Computed values

## bare NiSi(010), in the setting Pnma, whose b is the shortest axis, surface Ni atom (bonded to 6 Si, and to Si of the adsorbate; 1.3 Å below the adsorbate-free surface's top heavy atom) beside reacted SiH2 (split into SiH (on Ni and Si) and H (on Ni)), coverage 0.89 per nm²
r2SCAN ΔSCF on r2SCAN+rVV10 geometries results
remark: its lab check passed, but had no case like this; the thin slab distorts; the surface is metastable, as it has a lower form; its calibration, in a metal, may not carry over; other products may be lower
Ni 2p3/2 core-level binding energy (CLBE, Fermi-level reference, aligned to one measured peak): 853.41 eV

## clean NiAl(110) surface, surface Ni atom (bonded to H, 6 Al and 4 Ni, and to Si of the adsorbate; level with the adsorbate-free surface's top heavy atom; one of 2 alike) beside reacted trisilylamine (split into H7NSi3 (on Al and Ni) and 2 × H (on Ni)), θ = 1.08 nm⁻²
RPBE ΔSCF on r2SCAN+rVV10 geometries results
remark: its lab check passed, but had no case like this; other products may be lower
Ni 2p3/2 core-level binding energy (CLBE, Fermi-level reference, aligned to one measured peak): 853.10 eV
Ni 2p3/2 CLS relative to the substrate component: 0.23 eV